beta-Si3N4 [P63/m], C on Si's site next to Hf on Si's site, charge -1, C1 but nearly Cs symmetry
functional: DFT-r2SCAN
bond length C-N (the shortest at the defect): 1.379 Å
net spin moment: 1 μB